crystal  symmetry  case  functional  remark  result
BaSr2RhO5  Immm, orthorhombic  -  hybrid DFT (HSE06)  doubtful: the k-mesh, or the interpolation on it, may be too coarse  average DOS within approximately ±0.2 eV of the Fermi level 0.106 states/eV per atom
Pu2Rh2In  P4/mbm, tetragonal  strained +3% in shear between [110] and [001]  hybrid DFT (HSE06)  -  average DOS within approximately ±0.2 eV of the Fermi level 0.397 states/eV per atom; spin polarisation in the vicinity of the Fermi level 10.74 %; maximum spin magnetic moment on a single atom 4.679 Bohr magnetons
Cd2SnO3  P-3m1, trigonal  -  optPBE-vdW  -  average DOS within approximately ±0.2 eV of the Fermi level 0.143 states/eV per atom
Co2Ge  P-62m  -  r2SCAN+rVV10  -  average DOS within approximately ±0.2 eV of the Fermi level 0.884 states/eV per atom; spin polarisation in the vicinity of the Fermi level -72.12 %; maximum spin magnetic moment on a single atom 1.380 Bohr magnetons
TaIr7  Fm-3m  -  OFR2  -  average DOS within approximately ±0.2 eV of the Fermi level 0.797 states/eV per atom
BaBi2Se6  P-31m, trigonal  -  DFT (LDA)  doubtful  average DOS within approximately ±0.2 eV of the Fermi level 0.367 states/eV per atom
In2Ga2NAs3  P3m1, trigonal  -  r2SCAN-L  -  average DOS within approximately ±0.2 eV of the Fermi level 0.136 states/eV per atom
Sc2Ti2CrAl3  I-4m2, tetragonal  -  DFT (PBEsol)  -  average DOS within approximately ±0.2 eV of the Fermi level 0.581 states/eV per atom